Calculations on ordered GaSb0.5P0.5 (I-42d) with r2SCAN+rVV10 yield a density ρ of 5.08 g cm⁻³, an E_compound − E_competing phases of 34 meV/atom and a cohesive energy (E_coh) of 3.43 eV per atom. With r2SCAN+rVV10, we obtain for the (100) surface of LiHTeO4 (Pc) a surface energy of 0.58 J/m2. With r2SCAN+rVV10, we obtain for CdZnIn2Ga2Sn2As4P4 (P1) (without spin polarization) a heat of formation of -0.30 eV per atom. With r2SCAN+rVV10, we obtain for the (011) surface plane of FeSb8(BF4)7F36 (Pm) (remark: perhaps lowered by a distortion) a surface energy of 0.15 J/m2.